NbPd3Zn2 in P4/mmm, (001) face, terminated by half a layer of Pd over Zn, Pd and Nb; r²SCAN; perpendicular relaxation of the outermost palladium atoms away from the slab's central plane: -0.30 angstrom
xenotime holmium phosphate, (101) face, terminated by Ho over 2 O; r²SCAN; perpendicular relaxation of the outermost holmium atoms away from the slab's central plane: -0.28 angstrom